[DFT (PBE)] TmCo4B4 (space group P42/nmc): formation enthalpy = -0.52 eV per atom
[DFT (PBEsol)] K3Br2I (space group P-6m2, #187), at the lattice parameters of Tl3Br2I: computed min. direct gap = 3.473 eV
[PET-OMat-S (machine-learned potential)] AuIrLi (space group Imma, #74), -3.6% [100] uniaxial strain, lateral dimensions fixed: E_strain = 26.36 meV/atom, tension-positive uniaxial stress = -14.03 GPa
[DFT (PBEsol)] CrSmGe3 (space group P63/mmc, #194): formation enthalpy = -0.45 eV per atom
[PET-OMat-S (machine-learned potential)] Sn8ZnCo (space group C222, #21): cell volume per atom = 24.4 Å³/atom
[DFT (PBEsol)] ordered ZnS0.5Se0.5 (space group R3m, #160): cell volume per atom = 20.8 Å³/atom
[rVV10] BiSnSbS4 (space group R3m, #160): density ρ = 5.294 g cm⁻³, average nearest-neighbor distance = 2.817 Å, a-axis length = 4.064 Å, c-axis lattice parameter = 38.01 Å, avg. 1NN shell distance (S site) = 2.888 Å
[B3PW91] ordered AlP0.5As0.25Sb0.25 (space group P-42m, #111): computed electronic band gap = 1.70 eV